Calculated properties

compound & method & remark & activation barrier from the separately adsorbed reactants [eV] \\
\hline
reaction CH2C(O)CHCHCH* + O* → CH2C(O)CHCCH* + OH* on the Mo(110) surface & optB88-vdW//rev-vdW-DF2 & the same calculation in rev-vdW-DF2 missed its lab check & 1.72 \\
reaction MoOCl4* + SiI3* → MoOCl3* + SiClI3* on the Si-terminated tetragonal MoSi2(112) surface & RPBE//rev-vdW-DF2 & the surface itself rearranges; a much lower path may exist & 1.75 \\
reaction Ru(Cp)* + H* → Ru* + CpH* on Ru(0001) & r2SCAN+rVV10//rev-vdW-DF2 & the same calculation in rev-vdW-DF2 missed its lab check; the saddle is only one stage's, and another may be higher; DFT didn't follow the whole path & 1.70 \\
reaction CCHCH2CHC* + O* → CCHCHCHC* + OH* on the Ir(111) surface & r2SCAN+rVV10//rev-vdW-DF2 & the same calculation in rev-vdW-DF2 missed its lab check; a much lower path may exist & 1.44 \\